Calculations on Er2RuAu3Sn2 (#115) with r²SCAN yield a density of states within about 0.4 eV of the Fermi level of 0.942 states/eV per atom, a spin polarisation near the Fermi level of -53.01 % and a largest spin moment on one atom of 2.823 μB.

Calculations on Ta5Nb3Co (#44) with PET-OMat-S (machine-learned potential) yield a transverse speed of sound in a polycrystal of 1.787 km/s and an elastic Debye temperature of 232.2 K.